Computed values

When V_O–2H complex near the interface of a-HfO2 on a-Al2O3 (d_int = 0.1 Å (in a-Al2O3, from interface #1)) is calculated with HSE06 (remark: one site in one model; a metastable level; the passivant doesn't stay bonded at the defect; a nearby site is lower; a lower state of another sort isn't counted; this method missed its lab check), the thermodynamic transition level ε(+3/+2) relative to the valence band maximum of amorphous HfO2 is 0.69 eV.